Calculated properties

formula	case	theory	remark	E⊥ in the film (normal to the film plane, negative if opposing P) [MV/cm]
shorted capacitor of wurtzite Al0.67Sc0.33N (0001) on Pt(111) and under Hf-ended HfN(111)	8 cation planes thick, ordered alloy with zigzag chains of the rarer cation, fcc Pt and rock-salt HfN strained to fit the film, abrupt single-domain model, polarized away from the top interface	TASK on r2SCAN+rVV10 geometries	not checked against measurements	9.0